Computed values

TaReS3Te (P3m1) | HSE06+D3(BJ) | energy of formation -0.7 eV per atom
In₃AuCo (P3m1), pressure: 3 GPa | r2SCAN | resistivity from phonons at 300 K (in the basal plane) 8.301 μΩ cm | resistivity from phonons at 300 K (along c) 17.06 μΩ cm | electron-phonon coupling constant λ 0.149 | electrons' mean free path at 300 K 19.99 nm
ordered In₂.₅Ga₀.₅S₄ (I4̄) | HISS | density of states within about 0.4 eV of the Fermi level 0.216 states/eV per atom
ScZn₂NO₂ (Cmc2₁), at the lattice parameters of Zn₂GaNO₂ | PBE0 | theoretical band gap 4.5 eV
AgGePSe (R3m) | WC | density of states within about 0.2 eV of the Fermi level 0.210 states/eV per atom | mean Fermi velocity 3.618 10⁵ m/s
Al₄In₃SbAs₆ (Cm) | SevenNet-l3i5 (machine-learned potential) | volume 27 Å³ per atom
Ta₂Nb₂CN₃ (P3m1) | HSE06 | theoretical band gap 0.0 eV
ordered Si₀.₂₅Ge₀.₇₅ (R3m), (0001) biaxial strain, ε∥ = +3%, ε⊥ = 0 | HSE06 | theoretical band gap 0.5 eV
Y4Se5S (P-1) | r2SCAN | mean electronic relative permittivity 6.411 | long-wavelength refractive index (mean over directions) 2.532
CrSr₂O₂Cl₂ (I4/mmm) | PBEsol (remark: not the ground state) | net moment 0.6 μB per atom
ordered Ba₂.₅Ca₁.₅Cd (P1) | r2SCAN+D3(BJ) | volume 45 Å³ per atom
Bi₄Sb₂S₃ (P3̄m1) | rVV10 (remark: without LO-TO splitting) | top optical phonon 207 cm⁻¹
ordered Ge₀.₅Si₀.₅O₂ (P2/c) | PET-OMAD-S (machine-learned potential) (remark: without LO-TO splitting) | top optical phonon 836 cm⁻¹
Ga4AlSb5 (I-4) | HSE06 | theoretical smallest direct gap 1.053 eV [observed: Al0.2Ga0.8Sb (alloy, F-43m): band gap = 0.94 eV (300 K, cast ingot, p-type 8.6e17 to 2.8e18 cm-3, optical)]
Na2TlPSe4 (I-42m), at 2 GPa | r2SCAN | theoretical band gap 2.2 eV
ordered La₃As₁.₅P₀.₅ (Cm), +1% [100] uniaxial strain | r2SCAN (remark: without LO-TO splitting) | top optical phonon 246 cm⁻¹